Formula  Space group  Functional  Result
Ta4Sn  C2/m  DFT-r2SCAN  calculated density 14.95 g/cc; energy relative to competing phases 127 meV per atom; atomisation energy per atom 6.98 eV per atom; electronic density of states at the Fermi level N(EF) 0.83 per eV per atom
B2 ScAu  -  DFT-r2SCAN  calculated density 10.37 g/cc; atomisation energy per atom 4.58 eV per atom; electronic density of states at the Fermi level N(EF) 0.587 per eV per atom
orthorhombic Y3Pt4Si4  No. 71  DFT-r2SCAN  calculated density 9.43 g/cc; energy relative to competing phases 9 meV per atom; atomisation energy per atom 6.10 eV per atom; electronic density of states at the Fermi level N(EF) 0.56 per eV per atom
Ca6N2Te3  R-3c  r2SCAN+rVV10  calculated density 4.00 g/cc; energy relative to competing phases -77 meV per atom; atomisation energy per atom 4.34 eV per atom
orthorhombic CsAu3Si2  No. 59  DFT-r2SCAN  calculated density 9.11 g/cc; energy relative to competing phases 19 meV per atom; atomisation energy per atom 3.63 eV per atom; electronic density of states at the Fermi level N(EF) 0.10 per eV per atom
tetragonal WCd7Zn8Sn16Sb32  No. 81  r2SCANh  calculated density 5.74 g/cc; energy relative to competing phases 53 meV per atom
AgAlP2S6  C2  r2SCAN+rVV10  calculated density 3.18 g/cc; energy relative to competing phases -14 meV per atom; atomisation energy per atom 3.78 eV per atom
V5Si3N  P63/mcm  DFT-r2SCAN  calculated density 5.52 g/cc; energy relative to competing phases 33 meV per atom; atomisation energy per atom 5.46 eV per atom; electronic density of states at the Fermi level N(EF) 0.65 per eV per atom